DFT results

Compound  Symmetry  System  Method  Remark  Result  experimental value
Ni4S  P-421c, #114  (001) slab, thickness t = 7.5 Å  PBEsol  -  density of states within about 0.2 eV of the Fermi level 1.373 states/eV per atom  -
PbMn2I6  C2/m, #12  -  HSE06+D3  -  largest spin moment on one atom 4.554 μB  -
Mg2Ir3Sb  P-3m1, #164  (10-10) slab, thickness t = 7.7 Å  SevenNet-0 (machine-learned potential)  -  surface energy 1.68 J/m²  -
Gd3InO6  R-3, #148  Zr atom occupying an In lattice site (site 2 of 2), 1/4 substitution  PBEsol  -  substitution energy -3.91 eV  -
Si2N2O  Cmc21  Au substituting for Si, 1 in 16  r2SCAN  -  substitution energy 10.54 eV  -
NaCuP6O16  C2/m  -  HSE06  -  density 2.984 g/cm³; mean distance to the nearest neighbour 1.568 Å; lattice constant a 16.82 Å; lattice constant b 4.828 Å; lattice constant c 7.661 Å; β of the conventional cell 109.0 °  -
HoCu2Si2  I4/mmm  -  optB86b-vdW+U+SOC  -  density of states within about 0.4 eV of the Fermi level 0.237 states/eV per atom; largest spin moment on one atom 3.851 μB; largest orbital moment on one atom, in size 2.936 μB  ordered moment 6.5 μB (for Ho, neutron diffraction)
Mg2Zr2Ti  I4/mmm, #139  (110) slab, thickness t = 8.5 Å  r²SCAN+D3(BJ)-ATM  -  density of states within about 0.2 eV of the Fermi level 1.087 states/eV per atom  -
Sr2GdO4  Pbam, #55  -  PBEsol  -  transverse speed of sound in a polycrystal 2.688 km/s; elastic Debye temperature 357.5 K  -
Sr2Ir2Si5Ge  Amm2  -  LDA  doubtful: it includes the strain energy of another functional's geometry  energy of formation -0.71 eV per atom  -
PtPd12Bi3  P4/mmm, #123  neutral Pt-on-Bi antisite (site 2 of 2), 32-site supercell  r2SCAN  -  density of states within about 0.4 eV of the Fermi level 0.899 states/eV per atom  -
Li3MgAl4  P-4m2, #115  Ag atom occupying a Li lattice site (14-fold site), 1/12 substitution  PET-OMat-S (machine-learned potential)  -  substitution energy -0.12 eV  -
ordered HfS1.5Te0.5  Pm, #6  two-dimensional structure, 1-layer slab  rVV10  -  energy of formation -1.36 eV per atom  -
Au3CuIn  Pmmn, #59  (001) slab, thickness t = 15.6 Å  HISS  -  theoretical band gap 0.00 eV  -
Cs2AuBi  Cmcm, #63  neutral native Cs interstitial, 32-atom supercell, referenced to the pure elements  r²SCAN+D3(BJ)-ATM  doubtful  defect formation energy 1.10 eV  -
Ti2Ag  I4/mmm, #139  -  MS1  -  density of states within about 0.4 eV of the Fermi level 0.708 states/eV per atom  -
Ru2TaNbC3  P-1  -  HSEsol  -  theoretical band gap 0.00 eV  -
ordered Hf0.5Ti0.5Se1.5Te0.5  P21/m, #11  neutral Cu interstitial defect, 24-atom supercell, referenced to the pure elements  rVV10  -  defect formation energy 0.39 eV  -
Ni6InGaN  F-43m  -  HSE06  doubtful: it includes the strain energy of another functional's geometry  energy of mixing from Ni6In2N and Ni6Ga2N in the Fm-3m structure 15.55 meV/atom  -
ordered HfS0.5Se1.5  -  Te atom occupying a Se lattice site (site 1 of 3) in a sheet, 1/18 substitution  LDA  doubtful: it includes the strain energy of another functional's geometry  substitution energy 0.85 eV  -
delafossite ScAgO2  -  (11-20) slab, thickness t = 9.6 Å  r²SCAN+D3(BJ)  -  electron affinity 2.42 eV  -
ordered Sn0.75Ge0.25SSe  -  neutral S-on-Se antisite (site 3 of 4) in a sheet, 36-site supercell  vdW-DF-C09  -  electron affinity 5.54 eV  -
ZrAg2In  P4mm  (110) surface, 4.5 Å film  LDA  -  work function 4.22 eV  -
SrIr2SnSb  P4/nmm  (100) surface, 8.8 Å film  r2SCAN  -  mean distance to the nearest neighbour 2.733 Å; distance between the film's outermost nuclei 7.110 Å; shortest distance between two atoms 2.556 Å  -
ZrNiAuAl  P-3m1, #164  -  PBEsol+DMFT  -  theoretical band gap 0.00 eV  -
MoRu2Ni2  I4mm, #107  (110) slab, thickness t = 7.4 Å  r²SCAN+rVV10  -  work function 4.85 eV  -
Ga3AlIn2Sb3As3  P1, #1  -  SevenNet-l3i5 (machine-learned potential)  -  shear modulus (Hill average) 20.82 GPa; Young's modulus (Hill average) 54.53 GPa; highest zone-centre vibration of the computed cell 303.8 cm⁻¹; energy of mixing from GaInSbAs and GaAlSbAs in the Pmm2 structure -1.058 meV/atom; Poisson's ratio (Hill average) 0.309; Vickers hardness (empirical estimate) 3.144 GPa  -
TaMoN  P4/nmm, #129  -  WC  -  density of states within about 0.4 eV of the Fermi level 0.284 states/eV per atom  -
LaRhPd2Al4  R-3m, #166  neutral Pd-on-Rh antisite, 32-atom supercell, referenced to the pure elements  PBEsol  -  defect formation energy 0.33 eV  -
RbLi2SbBr6  R-3, #148  Pb atom occupying a Sb lattice site, 1/4 substitution  LDA  doubtful: it includes the strain energy of another functional's geometry  substitution energy 0.31 eV  -
ZnAlNO  Pca21, #29  (100) slab, thickness t = 5.5 Å  r²SCAN+D3(BJ)-ATM  -  electron affinity 3.06 eV  -
La5AuSn2  Pbam, #55  -  PET-MAD-S 1.6 (machine-learned potential)  -  shear modulus (Hill average) 19.55 GPa; Young's modulus (Hill average) 51.79 GPa; Poisson's ratio (Hill average) 0.325  -